DFT results

r²SCAN gives the complex formed by In on a lattice site and N on a lattice site in diamond-cubic Ge (experimental lattice constants, q = 0) (remark: such values missed their lab check; one k-point can split like atoms by about 0.3 eV) an initial-state Ge 2p core-level shift (CLS) in binding energy vs. pristine bulk, mean over 3 atoms 2.6 Å from the defect centre of 0.77 eV, an initial-state Ge 2p core-level shift (CLS) in binding energy vs. pristine bulk, mean over 3 atoms 3.3 Å from the defect centre of -0.39 eV, an initial-state Ge 2p core-level shift (CLS) in binding energy vs. pristine bulk, mean over 5 atoms 4.0 Å from the defect centre of 0.12 eV, an initial-state Ge 2p core-level shift (CLS) in binding energy vs. pristine bulk, mean over 2 atoms 4.3 Å from the defect centre of -0.14 eV, an initial-state Ge 2p core-level shift (CLS) in binding energy vs. pristine bulk, mean over 2 atoms 4.7 Å from the defect centre of 0.06 eV and a ΔE_B(Ge 2p) w.r.t. perfect bulk (initial-state approx., 1 atom, 4.8 Å from defect center) of 0.06 eV.